First-principles data

Within GGA-PBEsol, the band of the O-H stretch of hydrogen-bonded OH bonded to Si (the lower in wavenumber of 2 such; one mode per cell) at the reacting site after the step O-H* + SiH3(NiPr2) → O-SiH3* + HNiPr2 on a-SiO₂ surface at a coverage of 4.1 OH/nm² (lateral cell size 1.5 nm²) (remark: one small patch, and a learned potential made the glass; the product may have lower forms) is found to have a mean length of the stretching bonds of 1.001 Å. Within rev-vdW-DF2, the band of the Si-H stretch of SiH bonded to Ge and two Si (one mode per cell) at the reacting site after the step GeH3* → GeH* + H2(g) (at two bonded surface atoms (Ge-GeH3 and Ge-H)) on otherwise hydrogen-covered silicon (110) face (lateral cell size 1.3 nm²) (remark: the product may have lower forms) is found to have a mean length of the stretching bonds of 1.503 Å. The band of the symmetric N-H stretch of NH2 bonded to Mo (one mode per cell) at the reacting site after the step N-MoCl4* + NH3 → N-MoCl3(NH2)* + HCl (earlier: MoCl5 binds at N-H and loses Cl as HCl; one surface proton had also moved) on β-Si3N4(0001) with 6.0 NH2 and 6.0 NH per nm² (1.5 nm² cell) was studied in GGA-PBEsol (remark: the product may have lower forms), where its mean length of the stretching bonds equals 1.024 Å. Within GGA-PBEsol, the band of the symmetric C-H stretch of CH3 bonded to Si (3 modes per cell) at the reacting site after the step O-H* + SiMe3(NMe2) → O-SiMe3* + HNMe2 on hydroxylated (1̄11)-oriented monoclinic HfO₂ surface with 2.3 × 10¹⁴ terminal and 2.3 × 10¹⁴ bridging OH per cm² (lateral cell size 1.3 nm²) (remark: the product may have lower forms) is found to have a mean length of the stretching bonds of 1.105 Å. Within GGA-PBEsol, the band of the antisymmetric N-C stretch of CH3 bonded to N (mixed with the rock of CH3 bonded to N; skeletal bend at Ru bonded to N and 9 Ru; one mode per cell) at the reacting site before the step NMe2* + H* → HNMe2 (earlier: HNMe2 dissociates at a bond to H) on bare ruthenium (0001) substrate (lateral cell size 1.0 nm²) is found to have a mean length of the stretching bonds of 1.457 Å. The band of the O-H stretch of OH bonded to two Al (the highest in wavenumber of 3 such; one mode per cell) on a-Al₂O₃ surface at a coverage of 7.2 OH/nm² (lateral cell size 1.1 nm²) was studied in GGA-PBEsol (remark: one small patch, and a learned potential made the glass), where its mean length of the stretching bonds equals 0.967 Å. The band of the Mg-O stretch of OH bonded to three Mg (2 modes per cell) at the reacting site after the step O-H* + MoO2Cl2 → O-MoO2Cl* + HCl on hydroxylated MgO(111), with 13.1 bridging OH per nm² (lateral cell size 0.9 nm²) was studied in r²SCAN+rVV10 (remark: the product may have lower forms), where its mean length of the stretching bonds equals 1.996 Å and its Cartesian force constant between the bond's two atoms (along the bond) equals 5.2 eV/Å². The band of the N-H stretch of hydrogen-bonded NH2 bonded to Al (3 modes per cell) on AlN(0001), with NH2 on three in four of the top Al atoms and NH3 on the rest (1.0 nm² cell) was studied in rev-vdW-DF2 (remark: the slab has an unscreened polarization field), where its mean length of the stretching bonds equals 1.030 Å. Within r²SCAN+rVV10, the band of the O-H stretch of OH bonded to three In (3 modes per cell) at the reacting site before the step O-H* + HfCl4 → O-HfCl3* + HCl on hydroxylated bixbyite-phase In₂O₃(111) with 3.4 × 10¹⁴ bridging OH per cm² (lateral cell size 1.8 nm²) is found to have a mean length of the stretching bonds of 0.964 Å and a Cartesian force constant between the bond's two atoms (along the bond) of 49.5 eV/Å². Within r²SCAN+rVV10, the band of the C-C stretch of CH3 bonded to C (mixed with the rock of CH3 bonded to C; skeletal bend at S bonded to C and two Cu; one mode per cell) at the reacting site after the step EtSH → SEt* + H* (EtSH dissociates at a bond to H) on bare copper (111) substrate (lateral cell size 0.9 nm²) (remark: the product may have lower forms) is found to have a mean length of the stretching bonds of 1.512 Å, a Cartesian force constant between the bond's two atoms (along the bond) of 19.3 eV/Å² and a share of the named motion in the band of 41 %.